According to DFT-PBE, LaBiGa2O6 (P4/mmm) (at 3 GPa) (remark: doubtful) has a hole effective mass m<sub>h</sub>* harmonically averaged over directions of 1.294 m_e.
According to vdW-DF-cx, Rb2Te (P63/mmc) (at 3 GPa) has a hole effective mass m<sub>h</sub>* harmonically averaged over directions of 0.393 m_e.
According to PBE+D3(BJ), InGa2Al2As5 (I-4m2) (+3% biaxial strain in the (001) plane) has a hole effective mass m<sub>h</sub>* harmonically averaged over directions of 0.075 m_e, an elastic strain energy of 12.42 meV atom⁻¹ and a mean in-plane stress (negative in compression) of 2.690 GPa.
At the DFT-PBE level, the lead hafnium tin oxide Pb<sub>3</sub>HfSn<sub>2</sub>O<sub>9</sub> (P4/mmm, No. 123) shows a hole effective mass m<sub>h</sub>* harmonically averaged over directions of 1.636 m_e.
At the DFT-PBEsol level, Cd2ZnF6 (Immm) (remark: doubtful) shows a hole effective mass m<sub>h</sub>* harmonically averaged over directions of 3.276 m_e.
At the PBEsol+D3 level, GaAlTe3 (Cm) (remark: doubtful: the gap is so narrow that the bands may be inverted) shows a hole effective mass m<sub>h</sub>* harmonically averaged over directions of 0.467 m_e.
At the DFT-PBE level, Li2TaNbO6 (C2) shows a hole effective mass m<sub>h</sub>* harmonically averaged over directions of 1.493 m_e.
According to DFT (LDA), Cd3Al2SiO8 (Cm) has a hole effective mass m<sub>h</sub>* harmonically averaged over directions of 3.854 m_e.
At the DFT-PBEsol level, ordered PbZr<sub>0.5</sub>Ti<sub>0.5</sub>O<sub>3</sub> (P4/mmm, No. 123) (under 5 GPa) shows a hole effective mass m<sub>h</sub>* harmonically averaged over directions of 0.418 m_e.
According to LAK, ZrPtP<sub>2</sub>Cl<sub>2</sub> (Pm, No. 6) has a hole effective mass m<sub>h</sub>* harmonically averaged over directions of 0.149 m_e.
At the DFT-r2SCAN level, the potassium bismuth hafnium oxide KBiHf<sub>2</sub>O<sub>6</sub> (Amm2, No. 38) shows a hole effective mass m<sub>h</sub>* harmonically averaged over directions of 1.751 m_e.
At the DFT (LDA) level, Pb2HfSnO6 (P4/mmm) (on the lattice of Pb2TiSnO6) shows a hole effective mass m<sub>h</sub>* harmonically averaged over directions of 0.435 m_e.